First-principles data

With HSE06, we obtain for Hf on the Li site in trigonal LN (remark: this charge state isn't settled) a distance between Hf and its nearest neighbor O in the +3 charge state of 2.04 angstrom, a displacement of Hf from the lattice site in charge state +3 of 0.03 angstrom, a distance between Hf and its nearest neighbor O in the +2 charge state of 2.02 angstrom and a displacement of Hf from the lattice site in charge state +2 of 0.02 angstrom. Calculations on Hf on the Ti site in rhombohedral barium titanium oxide with HSE06 (remark: this charge state isn't settled) yield a distance between Hf and its nearest neighbor O in the +1 charge state of 2.03 angstrom, a displacement of Hf from the lattice site in charge state +1 of 0.13 angstrom, a distance between Hf and its nearest neighbor O in the 0 charge state of 2.04 angstrom and a displacement of Hf from the lattice site in charge state 0 of 0.12 angstrom.